Relaxed structures from a DFT study of these cases:
- tetrakis(dimethylamido)molybdenum adsorbed on a full inhibitor layer of bis(dimethylamino)dimethylsilane (bound by SiMe2(NMe2)2 + H* → SiC4H12N* + C2H7N; 2.1 per nm²) on amorphous SiO2 with 4.1 OH per nm²
- the reaction O-H* + Mo(NMe2)4 → O-Mo(NMe2)3* + HNMe2 (Mo(NMe2)4 = tetrakis(dimethylamido)molybdenum) at a full inhibitor layer of bis(dimethylamino)dimethylsilane (bound by SiMe2(NMe2)2 + H* → SiC4H12N* + C2H7N; 2.1 per nm²) on amorphous SiO2 with 4.1 OH per nm²
- the reaction O-[C4H12NSi]* + Mo(NMe2)4 → O-Mo(NMe2)3* + [C4H12NSi]NMe2 (Mo(NMe2)4 = tetrakis(dimethylamido)molybdenum) at a full inhibitor layer of bis(dimethylamino)dimethylsilane (bound by SiMe2(NMe2)2 + H* → SiC4H12N* + C2H7N; 2.1 per nm²) on amorphous SiO2 with 4.1 OH per nm²
- tetrakis(dimethylamido)molybdenum adsorbed on a full inhibitor layer of bis(dimethylamino)dimethylsilane (bound by SiMe2(NMe2)2 + H* → SiC4H12N* + C2H7N; 2.1 per nm²), less one molecule per cell, on amorphous SiO2 with 4.1 OH per nm²
- the reaction O-H* + Mo(NMe2)4 → O-Mo(NMe2)3* + HNMe2 (Mo(NMe2)4 = tetrakis(dimethylamido)molybdenum) at a full inhibitor layer of bis(dimethylamino)dimethylsilane (bound by SiMe2(NMe2)2 + H* → SiC4H12N* + C2H7N; 2.1 per nm²), less one molecule per cell, on amorphous SiO2 with 4.1 OH per nm²
- the reaction O-[C4H12NSi]* + Mo(NMe2)4 → O-Mo(NMe2)3* + [C4H12NSi]NMe2 (Mo(NMe2)4 = tetrakis(dimethylamido)molybdenum) at a full inhibitor layer of bis(dimethylamino)dimethylsilane (bound by SiMe2(NMe2)2 + H* → SiC4H12N* + C2H7N; 2.1 per nm²), less one molecule per cell, on amorphous SiO2 with 4.1 OH per nm²

They can include metastable forms and reference structures, such as a clean host or a free molecule. Learned potentials proposed many of the starting structures, and made any amorphous part.

A slab (C20H69MoN7O60Si32), relaxed in r2SCAN+rVV10 with the first 34 atoms held:
189
Lattice="12.0481 0 0 -0.1842 12.0409 0 0 0 30" pbc="T T F"
H 6.495 8.504 6
H 1.397 2.37 6.221
H 5.891 4.253 6.189
H 11.44 11.547 6.236
O 0.269 11.591 6.618
O 0.771 2.226 6.933
O 8.161 3.645 7.092
H 10.633 4.226 7.212
Si 6.606 3.958 7.436
Si 6.571 8.685 7.449
Si 0.771 0.764 7.654
O 7.192 10.182 7.744
H 2.94 4.14 7.884
Si 9.444 3.98 8.027
O 5.941 2.668 8.148
O 7.549 7.546 8.092
O 5.076 8.57 8.086
O 2.237 0.405 8.21
O 6.488 5.182 8.481
O 9.145 0.083 8.704
O 11.695 0.874 8.784
O 9.067 5.368 8.81
O 3.884 10.753 8.875
O 9.703 2.679 8.951
Si 7.654 6.183 8.968
Si 7.948 10.878 9.001
Si 3.326 0.06 9.346
Si 10.2 1.178 9.301
Si 4.285 9.267 9.312
O 8.806 9.659 9.647
O 2.968 8.441 9.835
O 6.863 11.426 10.101
O 5.329 9.28 10.562
O 2.308 11.819 10.685
Si 3.013 4.297 9.332
O 3.022 5.893 9.466
O 4.471 1.163 9.659
Si 5.364 2.514 9.666
O 4.38 3.743 9.99
O 1.801 3.61 10.163
O 7.307 6.462 10.516
Si 2.854 7.024 10.574
O 6.532 2.625 10.796
O 10.344 1.084 10.903
Si 9.183 9.472 11.217
O 1.409 6.802 11.277
O 10.671 10.006 11.462
O 11.727 3.257 11.557
O 4.132 7.041 11.587
Si 1.291 3.316 11.676
O 9.006 7.963 11.748
Si 7.093 11.497 11.707
O 9.048 3.162 11.761
Si 10.453 2.342 11.932
Si 4.978 8.402 11.921
O 7.955 0.864 12.045
Si 7.61 2.439 11.997
Si 7.674 7.06 11.962
Si 2 0.298 12.13
O 8.151 10.349 12.106
O 1.974 1.933 12.221
O 0.302 11.847 12.32
O 6.412 7.943 12.518
O 1.653 4.587 12.654
Si 1.134 6.134 12.731
O 5.844 11.346 12.726
Si 11.423 10.614 12.752
O 4.005 9.259 12.884
O 7.98 5.892 13.015
O 11.648 6.204 13.272
O 0.301 9.39 13.264
O 2.719 11.606 13.263
O 10.748 1.796 13.418
H 5.025 5.497 13.392
O 7.101 2.795 13.494
O 1.904 7.166 13.743
O 10.345 11.211 13.822
Si 3.365 10.286 13.965
H 4.942 3.973 14.262
C 4.747 5.043 14.345
Si 1.134 8.495 14.325
H 7.917 10.31 14.347
Si 5.933 11.348 14.384
Si 10.281 0.666 14.474
O 9.327 4.175 14.534
H 3.672 5.187 14.472
Si 8.547 5.604 14.506
O 8.729 0.973 14.79
Si 11.239 6.55 14.832
O 6.195 0.816 14.931
Si 7.393 1.904 14.85
O 9.636 6.765 14.902
O 2.282 9.482 14.886
O 7.128 10.388 14.895
O 4.538 10.765 14.948
H 10.177 4.149 14.996
H 5.923 8.133 14.957
O 0 7.89 15.324
O 7.321 5.543 15.546
O 11.687 5.301 15.745
H 1.587 0.13 15.805
O 11.146 0.761 15.82
Si 5.666 5.822 15.752
C 5.485 7.659 15.836
H 4.431 7.943 15.892
H 7.449 3.746 16.114
O 7.326 2.788 16.189
H 10.839 9.744 16.188
H 4.1 3.491 16.364
H 1.497 3.202 16.624
H 5.992 8.09 16.702
H 9.25 10.329 16.694
C 1.922 0.118 16.844
H 2.435 1.072 17.036
H 11.935 2.65 17.026
H 2.368 6.06 17.039
C 10.308 10.286 16.97
H 2.478 11.358 16.959
N 5.156 5.1 17.214
C 0.682 3.325 17.341
C 4.494 3.814 17.328
Si 0.135 5.085 17.339
Si 11.019 11.976 17.266
H 4.971 0.385 17.414
H 9.786 3.736 17.621
H 1.249 7.294 17.627
H 5.176 3.035 17.687
C 1.529 6.244 17.719
H 6.112 11.283 17.712
N 0.617 11.974 17.741
H 8.851 5.235 17.753
H 10.386 9.689 17.884
H 6.523 0.978 18.012
H 3.654 3.883 18.033
C 5.808 0.146 18.086
H 9.181 1.059 18.083
H 2.713 9.242 18.062
H 4.476 9.347 18.07
C 9.633 4.628 18.234
H 1.039 3.003 18.321
N 10.868 5.375 18.394
H 6.115 6.56 18.379
C 10.149 0.81 18.53
C 5.653 5.577 18.488
H 3.697 7.815 18.471
H 9.981 7.286 18.636
H 8.175 8.694 18.563
C 3.618 8.903 18.591
H 1.898 6.081 18.734
H 7.88 10.417 18.842
H 10.603 1.735 18.89
H 6.399 4.893 18.919
C 1.185 -0.001 19.136
C 10.675 6.601 19.143
H 9.244 4.295 19.205
H 4.837 5.676 19.217
H 3.817 1.396 19.283
H 11.621 7.122 19.288
C 7.958 9.448 19.336
H 1.87 11.399 19.33
H 9.95 0.173 19.395
H 1.462 1.02 19.443
N 5.181 11.993 19.453
H 0.189 11.707 19.785
C 4.65 1.121 19.944
H 5.321 1.991 19.996
N 6.734 9.141 20.033
N 3.609 9.31 19.986
H 8.829 9.474 20.013
H 10.256 6.383 20.133
H 1.502 9.269 20.145
H 7.143 7.072 20.254
Mo 5.222 10.309 20.405
C 2.405 8.948 20.688
H 2.329 7.857 20.82
H 4.255 0.933 20.943
C 6.845 7.945 20.851
H 5.884 7.71 21.32
H 7.087 0.375 21.569
H 7.593 8.067 21.649
H 2.394 9.41 21.676
N 5.534 10.956 22.203
C 6.576 11.933 22.49
H 7.451 11.47 22.97
H 6.387 0.669 23.173
H 4.336 9.539 23.163
C 5.067 10.31 23.413
H 5.89 9.842 23.974
H 4.585 11.033 24.087

A slab (C20H69MoN7O60Si32), relaxed in r2SCAN+rVV10 with the first 34 atoms held:
189
Lattice="12.0481 0 0 -0.1842 12.0409 0 0 0 30" pbc="T T F"
H 6.495 8.504 6
H 1.397 2.37 6.221
H 5.891 4.253 6.189
H 11.44 11.547 6.236
O 0.269 11.591 6.618
O 0.771 2.226 6.933
O 8.161 3.645 7.092
H 10.633 4.226 7.212
Si 6.606 3.958 7.436
Si 6.571 8.685 7.449
Si 0.771 0.764 7.654
O 7.192 10.182 7.744
H 2.94 4.14 7.884
Si 9.444 3.98 8.027
O 5.941 2.668 8.148
O 7.549 7.546 8.092
O 5.076 8.57 8.086
O 2.237 0.405 8.21
O 6.488 5.182 8.481
O 9.145 0.083 8.704
O 11.695 0.874 8.784
O 9.067 5.368 8.81
O 3.884 10.753 8.875
O 9.703 2.679 8.951
Si 7.654 6.183 8.968
Si 7.948 10.878 9.001
Si 3.326 0.06 9.346
Si 10.2 1.178 9.301
Si 4.285 9.267 9.312
O 8.806 9.659 9.647
O 2.968 8.441 9.835
O 6.863 11.426 10.101
O 5.329 9.28 10.562
O 2.308 11.819 10.685
Si 3.011 4.297 9.333
O 3.022 5.894 9.463
O 4.472 1.162 9.658
Si 5.364 2.513 9.666
O 4.378 3.741 9.991
O 1.798 3.616 10.169
O 7.309 6.459 10.518
Si 2.857 7.022 10.573
O 6.534 2.621 10.793
O 10.344 1.09 10.904
Si 9.18 9.47 11.218
O 1.415 6.805 11.279
O 10.666 10.002 11.468
O 11.723 3.262 11.567
O 4.136 7.032 11.585
Si 1.288 3.322 11.682
Si 7.09 11.502 11.704
O 9.044 3.161 11.775
O 9.001 7.962 11.752
Si 10.451 2.342 11.941
Si 4.977 8.397 11.916
O 7.959 0.864 12.048
Si 7.604 2.438 12.001
Si 7.67 7.058 11.966
Si 1.991 0.298 12.128
O 8.14 10.345 12.105
O 1.967 1.933 12.222
O 0.293 11.846 12.317
O 6.409 7.944 12.52
O 1.651 4.592 12.662
Si 1.135 6.142 12.735
O 5.831 11.365 12.709
Si 11.416 10.615 12.76
O 4 9.258 12.867
O 7.972 5.897 13.029
O 11.643 6.222 13.259
O 0.293 9.395 13.279
O 2.709 11.604 13.259
O 10.752 1.795 13.428
O 7.074 2.792 13.491
H 4.84 5.382 13.76
O 1.892 7.171 13.757
O 10.324 11.213 13.816
Si 3.359 10.282 13.949
H 7.861 10.237 14.225
Si 1.125 8.506 14.344
Si 5.929 11.351 14.365
Si 10.263 0.663 14.474
O 9.314 4.17 14.532
Si 8.551 5.61 14.514
O 8.72 1.001 14.79
H 4.814 3.931 14.759
C 4.648 5.01 14.77
Si 11.253 6.55 14.827
O 7.14 10.396 14.844
O 6.187 0.806 14.943
Si 7.369 1.91 14.854
O 9.651 6.758 14.91
H 5.766 8.102 14.909
O 2.298 9.471 14.882
O 4.537 10.762 14.925
H 10.163 4.136 14.992
H 3.592 5.195 14.982
O -0.007 7.892 15.343
O 7.35 5.566 15.578
O 11.718 5.287 15.709
O 11.112 0.72 15.839
C 5.562 7.725 15.911
Si 5.746 5.89 15.979
H 1.777 0.626 16.117
H 1.843 3.329 16.093
H 7.46 3.743 16.121
O 7.27 2.796 16.189
H 4.55 8.028 16.193
H 10.173 9.55 16.276
H 0.37 2.518 16.6
H 6.26 8.235 16.575
H 8.87 10.684 16.634
H 2.649 11.352 16.659
C 1.111 3.258 16.903
H 2.441 6.18 16.923
C 1.76 11.938 16.911
C 9.839 10.316 16.979
N 0.612 11.053 17.044
H 4.208 3.727 17.067
Si 11.066 11.706 17.12
Si 0.354 4.916 17.197
H 5.33 10.511 17.206
H 10.209 3.249 17.398
H 1.761 9.374 17.529
H 9.179 4.682 17.591
N 5.49 5.315 17.568
C 1.631 6.177 17.658
H 1.23 7.189 17.715
H 2.172 0.445 17.839
H 4.819 0.862 17.836
H 1.626 2.887 17.791
H 6.925 11.044 17.762
C 4.799 4.089 17.909
H 9.671 9.84 17.949
C 0.909 9.937 17.925
H 0.056 9.258 17.987
C 9.968 4.078 18.067
C 5.975 10.597 18.088
H 5.501 3.296 18.189
N 11.148 4.874 18.365
H 6.809 6.738 18.386
H 6.411 1.177 18.524
H 6.177 9.587 18.455
H 2.078 5.931 18.624
C 10.921 0.646 18.669
C 5.425 0.742 18.747
H 9.882 0.983 18.707
C 6.326 5.795 18.652
H 11.562 1.526 18.757
H 4.117 4.255 18.755
H 10.108 6.686 18.776
H 7.112 5.072 18.913
H 1.176 10.255 18.946
H 9.546 3.647 18.982
H 3.618 9.085 18.953
N 5.335 11.386 19.127
C 10.838 5.997 19.23
H 4.017 7.404 19.338
H 11.096 0.018 19.548
H 4.96 1.319 19.549
H 11.739 6.562 19.469
H 5.73 5.972 19.556
C 3.676 8.358 19.765
H 2.808 0.067 20.13
H 10.408 5.64 20.173
H 2.658 8.195 20.155
N 4.589 8.834 20.79
H 8.693 10.404 20.948
Mo 5.122 10.701 20.918
C 2.714 0.138 21.215
H 7.564 9.046 21.173
H 2.515 1.189 21.473
H 1.648 11.597 21.524
H 5.066 6.929 21.571
C 7.93 9.974 21.617
H 8.22 0.593 21.741
N 6.824 10.89 21.84
N 3.748 11.705 21.85
C 4.679 7.905 21.902
C 7.469 0.113 22.387
H 3.7 7.721 22.369
H 6.628 0.799 22.505
H 8.432 9.725 22.563
H 5.358 8.295 22.663
C 3.644 11.752 23.299
H 7.749 12.012 23.374
H 3.693 0.745 23.648
H 2.79 11.169 23.673
H 4.556 11.359 23.753

A slab (C20H69MoN7O60Si32), relaxed in r2SCAN+rVV10 with the first 34 atoms held:
189
Lattice="12.0481 0 0 -0.1842 12.0409 0 0 0 30" pbc="T T F"
H 6.495 8.504 6
H 1.397 2.37 6.221
H 5.891 4.253 6.189
H 11.44 11.547 6.236
O 0.269 11.591 6.618
O 0.771 2.226 6.933
O 8.161 3.645 7.092
H 10.633 4.226 7.212
Si 6.606 3.958 7.436
Si 6.571 8.685 7.449
Si 0.771 0.764 7.654
O 7.192 10.182 7.744
H 2.94 4.14 7.884
Si 9.444 3.98 8.027
O 5.941 2.668 8.148
O 7.549 7.546 8.092
O 5.076 8.57 8.086
O 2.237 0.405 8.21
O 6.488 5.182 8.481
O 9.145 0.083 8.704
O 11.695 0.874 8.784
O 9.067 5.368 8.81
O 3.884 10.753 8.875
O 9.703 2.679 8.951
Si 7.654 6.183 8.968
Si 7.948 10.878 9.001
Si 3.326 0.06 9.346
Si 10.2 1.178 9.301
Si 4.285 9.267 9.312
O 8.806 9.659 9.647
O 2.968 8.441 9.835
O 6.863 11.426 10.101
O 5.329 9.28 10.562
O 2.308 11.819 10.685
Si 3.01 4.299 9.334
O 3.016 5.895 9.469
O 4.471 1.163 9.659
Si 5.361 2.514 9.663
O 4.378 3.743 9.989
O 1.798 3.615 10.17
O 7.309 6.463 10.517
Si 2.857 7.025 10.58
O 6.535 2.622 10.786
O 10.347 1.092 10.904
Si 9.187 9.473 11.216
O 1.416 6.805 11.294
O 10.674 10.007 11.467
O 11.727 3.268 11.57
O 4.137 7.034 11.59
Si 1.293 3.323 11.684
O 9.007 7.965 11.748
Si 7.095 11.497 11.704
O 9.044 3.163 11.764
Si 10.453 2.349 11.936
Si 4.978 8.4 11.919
O 7.953 0.865 12.05
Si 7.605 2.441 11.992
Si 7.67 7.067 11.963
Si 2 0.299 12.131
O 8.156 10.353 12.106
O 1.97 1.934 12.222
O 0.305 11.843 12.331
O 6.415 7.957 12.518
O 1.667 4.589 12.666
O 5.842 11.339 12.712
Si 1.148 6.138 12.75
Si 11.42 10.614 12.763
O 3.993 9.264 12.862
O 7.977 5.908 13.026
O 11.665 6.199 13.302
O 0.285 9.386 13.284
O 2.727 11.615 13.262
O 10.748 1.801 13.423
O 7.077 2.8 13.481
O 1.905 7.175 13.765
O 10.33 11.217 13.82
Si 3.365 10.285 13.952
Si 1.132 8.508 14.348
H 7.89 10.25 14.29
Si 5.935 11.331 14.366
Si 10.268 0.671 14.472
O 9.337 4.2 14.5
Si 8.57 5.635 14.505
O 8.722 1 14.796
Si 7.37 1.911 14.836
H 4.581 6.545 14.807
O 6.196 0.797 14.912
Si 11.257 6.561 14.857
O 9.657 6.798 14.898
O 2.293 9.488 14.883
O 7.122 10.351 14.865
O 4.547 10.742 14.937
H 10.131 4.14 15.045
H 5.532 8.022 14.983
O 0.013 7.898 15.362
C 5.04 7.218 15.535
O 7.375 5.591 15.579
O 11.125 0.743 15.832
O 11.668 5.317 15.792
H 7.315 3.778 16.045
H 1.772 0.709 16.148
H 4.247 7.674 16.133
O 7.283 2.815 16.162
H 1.851 3.403 16.197
H 10.217 9.595 16.207
H 4.02 4.795 16.366
H 0.358 2.587 16.635
Si 6.317 6.405 16.601
H 2.66 11.421 16.614
H 8.898 10.688 16.651
H 7.649 8.431 16.857
C 9.885 10.324 16.95
C 1.784 12.003 16.916
C 1.091 3.319 16.979
H 4.897 3.38 16.972
H 2.269 6.381 16.979
N 0.641 11.119 17.076
Si 11.08 11.737 17.118
C 4.533 4.382 17.235
Si 0.297 4.959 17.283
H 5.415 11.909 17.319
H 10.13 3.309 17.383
C 7.333 7.637 17.539
H 1.788 9.435 17.562
H 7.163 11.927 17.575
H 9.1 4.717 17.693
N 5.61 5.261 17.658
H 2.235 0.487 17.849
C 1.513 6.275 17.761
H 6.248 10.42 17.813
H 1.571 2.925 17.877
H 1.037 7.247 17.89
H 9.748 9.801 17.9
C 6.218 11.503 17.949
H 3.795 4.272 18.039
H 8.239 7.19 17.957
C 0.95 10.014 17.965
C 9.902 4.091 18.112
H 0.092 9.344 18.057
N 11.085 4.867 18.439
H 6.765 8.096 18.354
H 6.826 3.783 18.576
H 4.238 7.972 18.62
C 10.874 0.667 18.659
H 9.818 0.953 18.687
H 11.473 1.576 18.75
H 2.037 6.023 18.686
C 6.327 4.732 18.805
H 4.001 9.73 18.756
H 5.457 1.744 18.938
H 9.5 3.594 19.004
H 1.239 10.348 18.976
H 10.074 6.604 19.145
H 7.197 1.654 19.22
H 7.08 5.442 19.151
C 4.105 8.805 19.328
N 5.987 11.842 19.341
H 11.07 0.05 19.542
C 6.229 1.238 19.538
C 10.83 5.866 19.458
H 5.632 4.549 19.635
H 11.743 6.407 19.708
H 3.161 8.62 19.865
H 8.279 8.748 20.112
N 5.24 8.896 20.231
H 9.56 9.976 20.229
H 5.564 6.817 20.317
H 10.461 5.389 20.374
H 6.068 1.488 20.589
C 8.792 9.426 20.797
Mo 6.013 10.582 20.807
H 3.771 0.245 20.952
C 5.403 7.668 20.991
N 7.838 10.319 21.431
H 9.319 8.819 21.548
H 4.515 7.438 21.6
H 6.267 7.749 21.655
H 9.238 11.891 21.731
C 3.66 11.991 22
N 4.915 11.297 22.238
H 2.789 11.365 22.246
C 8.508 11.283 22.287
H 3.776 0.858 22.617
H 7.777 11.954 22.741
H 9.055 10.778 23.097
C 5.031 10.863 23.619
H 5.966 10.317 23.763
H 4.198 10.211 23.922
H 5.032 11.726 24.301

A slab (C12H45N3O60Si32), relaxed in r2SCAN+rVV10 with the first 34 atoms held:
152
Lattice="12.0481 0 0 -0.1842 12.0409 0 0 0 27.5" pbc="T T F"
H 6.495 8.504 6
H 1.397 2.37 6.221
H 5.891 4.253 6.189
H 11.44 11.547 6.235
O 0.269 11.591 6.618
O 0.771 2.226 6.933
O 8.161 3.645 7.092
H 10.633 4.226 7.212
Si 6.606 3.958 7.436
Si 6.571 8.685 7.449
Si 0.771 0.764 7.654
O 7.192 10.182 7.743
H 2.94 4.14 7.884
Si 9.444 3.98 8.027
O 5.941 2.668 8.148
O 7.549 7.546 8.092
O 5.076 8.57 8.086
O 2.237 0.405 8.21
O 6.488 5.182 8.481
O 9.145 0.083 8.704
O 11.695 0.874 8.784
O 9.067 5.368 8.81
O 3.884 10.753 8.875
O 9.703 2.679 8.951
Si 7.654 6.183 8.968
Si 7.948 10.878 9
Si 3.326 0.06 9.347
Si 10.2 1.178 9.301
Si 4.285 9.267 9.312
O 8.806 9.659 9.647
O 2.968 8.441 9.835
O 6.863 11.426 10.101
O 5.329 9.28 10.562
O 2.308 11.819 10.685
Si 3.01 4.299 9.334
O 3.021 5.895 9.467
O 4.471 1.162 9.659
Si 5.362 2.514 9.664
O 4.377 3.741 9.989
O 1.796 3.618 10.169
O 7.307 6.464 10.515
Si 2.859 7.024 10.578
O 6.533 2.622 10.79
O 10.348 1.093 10.903
Si 9.187 9.471 11.216
O 1.417 6.803 11.288
O 10.673 10.006 11.462
O 11.724 3.268 11.57
O 4.137 7.034 11.59
Si 1.29 3.323 11.683
O 9.006 7.962 11.747
Si 7.096 11.496 11.706
O 9.042 3.162 11.771
Si 10.451 2.348 11.938
Si 4.978 8.4 11.919
O 7.961 0.862 12.041
Si 7.603 2.435 11.997
Si 7.668 7.067 11.962
Si 2 0.299 12.131
O 8.154 10.348 12.106
O 1.969 1.935 12.221
O 0.305 11.844 12.327
O 6.415 7.959 12.517
O 1.662 4.589 12.666
Si 1.144 6.139 12.744
O 5.85 11.349 12.726
Si 11.424 10.61 12.756
O 3.994 9.268 12.858
O 7.969 5.904 13.022
O 11.658 6.21 13.284
O 0.297 9.384 13.266
O 2.727 11.616 13.263
O 10.751 1.794 13.421
O 7.07 2.777 13.488
O 1.902 7.17 13.764
O 10.337 11.206 13.821
Si 3.366 10.286 13.951
Si 1.132 8.508 14.339
H 7.893 10.241 14.304
Si 5.94 11.324 14.382
Si 10.272 0.661 14.467
O 9.344 4.202 14.482
Si 8.57 5.632 14.497
O 8.725 0.981 14.785
Si 7.376 1.897 14.847
H 4.578 6.497 14.768
Si 11.249 6.569 14.839
O 9.65 6.804 14.886
O 2.294 9.483 14.878
O 7.12 10.331 14.873
O 4.546 10.737 14.94
O 6.207 0.78 14.957
H 10.141 4.142 15.024
H 5.515 7.98 14.962
O 0.004 7.905 15.348
C 5.024 7.169 15.504
O 7.383 5.581 15.578
O 11.125 0.74 15.828
O 11.663 5.321 15.766
H 1.766 0.684 16.082
H 1.839 3.4 16.103
H 7.336 3.771 16.051
H 4.221 7.614 16.096
O 7.317 2.808 16.167
H 4.058 4.688 16.258
H 10.14 9.624 16.283
H 0.355 2.579 16.559
Si 6.291 6.362 16.586
H 2.665 11.421 16.586
H 8.873 10.752 16.778
C 1.095 3.305 16.899
H 2.29 6.345 16.923
H 7.598 8.402 16.871
C 1.782 11.998 16.868
H 4.899 3.297 16.965
C 9.865 10.368 17.033
N 0.646 11.104 17.037
Si 11.1 11.754 17.126
C 4.524 4.309 17.169
Si 0.312 4.941 17.24
H 10.117 3.318 17.347
C 7.268 7.61 17.549
H 1.823 9.444 17.527
N 5.582 5.198 17.615
H 9.124 4.749 17.668
C 1.541 6.246 17.713
H 2.218 0.506 17.789
H 1.593 2.896 17.779
H 1.072 7.221 17.845
H 3.744 4.23 17.935
C 0.968 10 17.925
H 8.16 7.178 18.008
H 0.123 9.312 17.998
H 9.769 9.858 17.995
C 9.911 4.099 18.082
H 6.667 8.073 18.334
N 11.114 4.843 18.413
H 2.07 5.989 18.633
C 10.977 0.728 18.657
H 9.942 1.076 18.695
H 11.625 1.605 18.718
H 6.659 3.735 18.704
C 6.21 4.729 18.836
H 1.233 10.331 18.942
H 9.499 3.608 18.97
H 10.145 6.597 19.128
H 6.99 5.418 19.16
C 10.882 5.839 19.437
H 11.154 0.12 19.549
H 5.469 4.658 19.643
H 11.806 6.354 19.695
H 10.498 5.364 20.348

A slab (C20H69MoN7O60Si32), relaxed in r2SCAN+rVV10 with the first 34 atoms held:
189
Lattice="12.0481 0 0 -0.1842 12.0409 0 0 0 30" pbc="T T F"
H 6.495 8.504 6
H 1.397 2.37 6.221
H 5.891 4.253 6.189
H 11.44 11.547 6.236
O 0.269 11.591 6.618
O 0.771 2.226 6.933
O 8.161 3.645 7.092
H 10.633 4.226 7.212
Si 6.606 3.958 7.436
Si 6.571 8.685 7.449
Si 0.771 0.764 7.654
O 7.192 10.182 7.744
H 2.94 4.14 7.884
Si 9.444 3.98 8.027
O 5.941 2.668 8.148
O 7.549 7.546 8.092
O 5.076 8.57 8.086
O 2.237 0.405 8.21
O 6.488 5.182 8.481
O 9.145 0.083 8.704
O 11.695 0.874 8.784
O 9.067 5.368 8.81
O 3.884 10.753 8.875
O 9.703 2.679 8.951
Si 7.654 6.183 8.968
Si 7.948 10.878 9.001
Si 3.326 0.06 9.346
Si 10.2 1.178 9.301
Si 4.285 9.267 9.312
O 8.806 9.659 9.647
O 2.968 8.441 9.835
O 6.863 11.426 10.101
O 5.329 9.28 10.562
O 2.308 11.819 10.685
Si 3.013 4.295 9.335
O 3.013 5.891 9.473
O 4.479 1.162 9.664
Si 5.378 2.513 9.689
O 4.383 3.741 9.992
O 1.793 3.608 10.162
O 7.304 6.472 10.51
Si 2.841 7.023 10.582
O 10.311 1.077 10.903
O 6.514 2.622 10.881
Si 9.195 9.474 11.21
O 1.394 6.783 11.285
O 10.679 10.023 11.43
O 11.72 3.224 11.574
O 4.127 7.028 11.589
Si 1.29 3.312 11.677
O 9.014 7.966 11.739
Si 7.091 11.481 11.705
O 9.037 3.137 11.913
Si 4.964 8.401 11.908
Si 10.458 2.296 11.96
Si 7.662 7.088 11.951
Si 2.003 0.307 12.127
O 7.942 0.843 12.082
Si 7.568 2.406 12.121
O 8.164 10.347 12.105
O 1.989 1.94 12.22
O 0.295 11.878 12.301
O 6.412 7.984 12.497
O 1.658 4.575 12.658
Si 1.123 6.117 12.749
Si 11.45 10.613 12.718
O 5.834 11.309 12.701
O 3.948 9.28 12.798
O 7.948 5.93 13.014
O 0.374 9.397 13.146
O 2.722 11.628 13.262
O 10.745 1.751 13.441
O 11.66 6.131 13.353
O 7.131 2.725 13.656
H 9.275 3.859 13.677
O 1.896 7.168 13.732
O 10.379 11.161 13.821
Si 3.353 10.279 13.92
H 7.87 10.155 14.207
Si 1.133 8.52 14.273
H 4.52 7.101 14.384
Si 5.944 11.276 14.354
Si 10.3 0.605 14.495
O 9.319 4.297 14.536
Si 8.517 5.706 14.52
O 8.758 0.891 14.841
O 2.29 9.477 14.847
O 7.135 10.28 14.819
Si 11.219 6.591 14.882
O 9.625 6.855 14.886
O 4.55 10.686 14.904
O 6.204 0.71 14.958
Si 7.406 1.804 15.04
H 5.779 8.223 14.958
H 4.604 4.338 15.153
O -0.043 7.99 15.249
C 5.047 7.476 15.263
O 7.336 5.778 15.579
H 1.716 0.913 15.739
O 11.204 0.686 15.818
H 4.307 7.978 15.892
O 11.652 5.535 16.001
H 2.578 6.399 15.961
H 1.762 3.384 16.106
C 4.863 4.556 16.195
Si 5.857 6.115 16.21
H 2.871 11.879 16.177
O 7.388 2.535 16.45
C 2.114 0.271 16.525
H 9.408 10.332 16.497
H 5.451 3.716 16.564
H 10.862 9.357 16.582
H 3.934 4.613 16.756
H 0.264 2.908 16.891
H 9.263 3.789 16.858
C 2.108 6.482 16.94
N 0.983 11.262 16.855
C 1.171 3.505 17.019
H 1.758 7.509 17.063
H 7.94 7.73 17.129
C 10.33 10.178 17.061
Si 11.383 11.713 17.073
Si 0.717 5.284 17.201
H 7.452 10.81 17.16
H 5.029 10.894 17.246
H 2.354 0.903 17.393
H 2.437 9.849 17.391
H 9.645 5.34 17.64
H 6.577 8.76 17.607
H 2.87 6.317 17.701
H 4.166 2.168 17.845
H 1.75 3.091 17.841
C 9.333 4.304 17.809
N 6.251 6.663 17.815
C 7.122 7.835 17.845
C 1.544 10.325 17.811
H 7.387 4.794 17.936
H 0.822 9.54 18.047
H 8.411 12.019 18.01
N 6.514 0.254 18.147
H 10.043 9.871 18.07
C 7.488 11.429 18.061
C 5.109 11.527 18.138
H 4.424 0.134 18.174
H 11.572 7.551 18.159
Mo 7.083 2.082 18.45
H 10.096 3.824 18.422
N 8.041 4.257 18.507
C 11.317 0.675 18.617
H 10.382 1.237 18.567
H 4.535 7.642 18.63
N 0.054 5.608 18.749
H 0.078 1.397 18.753
H 3.595 3.513 18.837
H 4.597 5.873 18.83
C 5.201 6.781 18.807
H 7.556 7.956 18.844
H 1.84 10.81 18.757
C 4.156 2.567 18.858
H 7.572 10.766 18.937
H 5.074 10.854 19.01
C 11.672 6.951 19.067
N 5.5 2.798 19.335
H 11.277 0.044 19.507
H 3.595 1.878 19.515
H 0.353 3.717 19.601
H 8.651 5.988 19.565
H 10.689 6.942 19.558
C 8.139 5.037 19.748
H 0.324 7.469 19.741
H 5.639 6.915 19.804
C 0.083 4.732 19.894
H 9.719 2.572 20.077
H 7.149 5.252 20.133
N 7.877 1.576 20.199
H 11.147 4.687 20.38
H 5.056 4.506 20.538
H 8.701 4.485 20.5
C 5.435 3.478 20.62
H 6.199 0.43 20.737
H 0.805 5.069 20.655
C 9.135 1.978 20.776
H 9.741 1.11 21.072
H 6.411 3.499 21.096
C 7.149 0.757 21.155
H 4.742 2.94 21.283
H 7.549 11.91 21.438
H 8.982 2.577 21.69
H 6.945 1.308 22.086
